Calculated properties

formula & space group & case & theory & electron affinity [eV] & lab value \\
\hline
Cu$_2$O(111) & Pn-3m & thickness t = 7.3 Å & PBEsol & 4.26 & Cu2O (cuprite, Pn-3m): electron affinity = 3.1 eV (300 K, approximate value) \\
rutile GeO$_2$(100) & P4$_2$/mnm & thickness t = 6.7 Å & LDA & 6.49 & - \\